| Formula | Symmetry | Functional | Spin polarization P of the electric current (P < 0 for minority spin) [%] | Lowest intraband plasma frequency over all polarization directions [eV] | ħω_p (largest principal component) [eV] | ρ$_{0λ}$ [10⁻¹⁶ Ω m²] | Resistivity–mean free path product along the most favorable axis [10⁻¹⁶ Ω m²] | (ρλ)_max (worst axis) [10⁻¹⁶ Ω m²] |
|---|---|---|---|---|---|---|---|---|
| ThCr2Si2-type SmCo2Si2 | - | DFT (r2SCAN) | 0.00 | 3.42 | 5.12 | 14.8 | 10.5 | 18.5 |
| Y3Ni5Al19 | Cmcm | DFT (r2SCAN) | 0.00 | 1.81 | 3.76 | 30.3 | 17.6 | 56.2 |
| Heusler Co$_2$TiAl | - | DFT (r2SCAN) | 0.00 | 3.94 | 3.94 | 17.6 | 17.6 | 17.6 |
| Co$_4$Al$_3$Si | #229 | DFT (r2SCAN) | 0.00 | 4.51 | 4.51 | 15.6 | 15.6 | 15.6 |
| SrPd$_6$Al$_4$ | #187 | DFT (r2SCAN) | 0.00 | 3.83 | 3.92 | 18.7 | 15.9 | 20.5 |
| NiIr$_3$Si$_2$ | #11 | DFT (r2SCAN) | 0.00 | 2.76 | 3.27 | 17.2 | 15.0 | 19.0 |
| CeNiAl | P-62m | DFT (r2SCAN) | 0.00 | 1.50 | 2.66 | 30.0 | 15.9 | 53.7 |
| AgAl5 | P-3m1 | DFT (r2SCAN) | 0.00 | 7.66 | 9.08 | 8.0 | 7.4 | 9.8 |
| CaAl$_3$ | #194 | DFT (r2SCAN) | 0.00 | 5.25 | 7.13 | 11.4 | 8.7 | 13.5 |
| RuIr2 | P-3m1 | DFT (r2SCAN) | 0.00 | 8.34 | 10.07 | 4.2 | 3.8 | 5.4 |
| MnAl$_3$ | #139 | DFT (r2SCAN) | 0.00 | 3.40 | 4.26 | 15.5 | 13.8 | 20.6 |
| Pu$_2$Ir$_3$Ga | #166 | DFT (r2SCAN) | -13 | 2.94 | 3.37 | 14.4 | 11.7 | 16.3 |
| fluorite-type copper dialuminide | - | DFT (r2SCAN) | 0.00 | 8.20 | 8.20 | 9.2 | 9.2 | 9.2 |
| Co$_2$ZnSi | #123 | DFT (r2SCAN) | 0.00 | 4.11 | 4.33 | 17.5 | 15.0 | 19.1 |
| Heusler Co$_2$MnGa | #225 | DFT (r2SCAN) | 37 | 3.18 | 3.18 | 15.5 | 15.5 | 15.5 |
| Y$_4$Ni$_3$Ir | #25 | DFT (r2SCAN) | 0.00 | 2.38 | 4.22 | 15.3 | 11.6 | 33.8 |
| Ce4Rh4Si3 | C2/c | DFT (r2SCAN) | -59 | 1.23 | 1.54 | 42.5 | 35.9 | 51.2 |
| scandium trialuminide | #194 | DFT (r2SCAN) | 0.00 | 5.03 | 5.07 | 12.8 | 12.3 | 13.1 |
| LaPrAl | #194 | DFT (r2SCAN) | 0.00 | 2.88 | 4.06 | 16.1 | 10.7 | 21.6 |
| Mn$_3$Al$_{10}$ | #194 | DFT (r2SCAN) | 0.00 | 1.98 | 2.23 | 33.5 | 30.8 | 40.6 |
| La$_3$Cu$_4$ | #71 | DFT (r2SCAN) | -19 | 2.71 | 3.83 | 18.4 | 14.1 | 23.1 |
| Sr2CuAl7 | P4mm | DFT (r2SCAN) | 0.00 | 1.91 | 4.77 | 22.7 | 17.0 | 69.3 |
| CsCl-type IrGa | Pm-3m | DFT (r2SCAN) | 0.00 | 4.84 | 4.84 | 18.9 | 18.9 | 18.9 |
| Gd$_2$Co$_2$Al | #71 | DFT (r2SCAN) | -28 | 2.63 | 4.18 | 15.9 | 12.2 | 23.5 |